First-principles data

DFT (PBEsol) run on Al2ZrSi [I4/mmm, no. 139] finished: lowest zone-centre optic mode frequency (negative when imaginary) = 118.4 cm⁻¹
DFT (PBEsol) run on Mo8Nb [I4/mmm, no. 139] finished: lowest zone-centre optic mode frequency (negative when imaginary) = 145.6 cm⁻¹
DFT (PBEsol) run on InAg5Au4 [C2/m, no. 12] finished: lowest zone-centre optic mode frequency (negative when imaginary) = 48.58 cm⁻¹
PET-MAD-S 1.6 (machine-learned potential) run on HgAg2SiS3Se [Cm, no. 8] finished: lowest zone-centre optic mode frequency (negative when imaginary) = 22.14 cm⁻¹